Computed values

Calculations on orthorhombic AgZn2F5 [Cmcm] with r²SCAN yield a hole mass (along a) of 1.5 m_e and a hole mass (along c) of 18 m_e.
With r²SCAN, we obtain for rhombohedral Mg3WO6 [R-3] a hole mass (in the ab plane) of 7.7 m_e and a hole mass (along c) of 6.1 m_e.
Calculations on K4PbO4 [P-1] with r²SCAN yield a hole mass (at 18° from b) of 22 m_e, a hole mass (at 13° from [11−1]) of 23 m_e and a hole mass (at 23° from [1−11]) of 35 m_e.
Calculations on triclinic AgI2 [P-1] with r2SCAN+rVV10 yield a hole mass (at 30° from [111]) of 0.16 m_e, a hole mass (at 11° from [1−11]) of 1.8 m_e and a hole mass (at 21° from [1−1−1]) of 2.2 m_e.
With r²SCAN, we obtain for monoclinic KH2PO2 [C2/c] a hole mass (at 12° from [101]) of 2.0 m_e and a hole mass (at 10° from [10−1]) of 8.3 m_e.
With r²SCAN, we obtain for TbRhO3 [Pnma] a hole mass (along b) of 1.6 m_e, a hole mass (along a) of 3.2 m_e and a hole mass (along c) of 4.3 m_e.
Calculations on monoclinic Pd2N2F3 [C2/m] with r2SCAN+rVV10 yield a hole mass (at 2° from a) of 0.64 m_e, a hole mass (along b) of 14 m_e and a hole mass (at 2° from the normal to the ab plane) of 36 m_e.
With r²SCAN, we obtain for Zn3MnCr8Se16 [R3m] a hole mass (in the ab plane) of 2.2 m_e and a hole mass (along c) of 4.5 m_e.